First-principles data

rammelsbergite (nickel diarsenide) (Pnnm); r²SCAN; net magnetic moment μ: 0.00 μ_B/atom